According to HISS + one-dimensional multiphonon theory with HSE06 coupling, a vacancy of Ga next to interstitial H in wurtzite GaN (P63mc) (net spin 1 μB at charge -1 and 0 μB at charge -2) (remark: other routes probably dominate; depends on where the coupling is taken; such values missed their lab check badly, and real capture can be far faster) has a σn(T = 300 K) for direct multiphonon capture of an electron at a defect of charge -1 of 8.5e-23 cm².
According to HISS + one-dimensional multiphonon theory with HSE06 coupling, Lu on Hf's site in monoclinic HfO2 (P21/c) (net spin 1 μB at charge 0 and 0 μB at charge -1) (remark: the same atoms are lower as another defect; the host also self-traps holes; from an extrapolated curve; near or past the s-wave limit, so it only shows fast capture; such values missed their lab check badly, and real capture can be far faster) has a σp(T = 300 K) for direct multiphonon capture of a hole at a defect of charge -1 of 1.4e-12 cm².
At the r2SCAN + one-dimensional multiphonon theory with HSE06 coupling level, Pd on Si's site in 4H-SiC (P63mc) (on the hexagonal site of Si, net spin 0 μB at charge +2 and 1 μB at charge +1) (remark: other routes probably dominate; such values missed their lab check badly, and real capture can be far faster) shows a σp(T = 300 K) for direct multiphonon capture of a hole at a defect of charge +1 of 1.1e-20 cm².
At the HSE06 + one-dimensional multiphonon theory level, manganese replacing silicon in beta-N4Si3 (overall spin moment 2 μB when the defect charge is +1, 3 μB when it is 0) (remark: such values missed their lab check badly, and real capture can be far faster) shows a σp(T = 300 K) for direct multiphonon capture of a hole at a defect of charge 0 of 5.4e-15 cm², a σp(T = 150 K) for direct multiphonon capture of a hole at a defect of charge 0 of 7.9e-15 cm², a σp(T = 450 K) for direct multiphonon capture of a hole at a defect of charge 0 of 4e-15 cm², a direct multiphonon rate coefficient for hole capture at T = 300 K into the defect with initial charge q = 0 of 6.2e-08 cm³/s and an Ea of the hole-capture cross-section σp(T) around 300 K (initial charge state q = 0) of -0.02 eV.
According to HISS + one-dimensional multiphonon theory with HSE06 coupling, iron replacing gallium in monoclinic GaInO4Zn (P2/m) (ordered cations, spin moment of 4 μB in the +1 charge state and 5 μB in the 0 charge state) (remark: other routes probably dominate; depends on where the coupling is taken; such values missed their lab check badly, and real capture can be far faster) has a σn(T = 300 K) for direct multiphonon capture of an electron at a defect of charge +1 of 5.1e-21 cm².